DFT results

formula & symmetry & case & functional & remark & ΔE vs. the calculation with initially parallel spins [meV per Mn atom] \\
\hline
MnHgTe2 & R-3m & spins up-up-down-down & DFT (LDA) & doubtful & 71.32 \\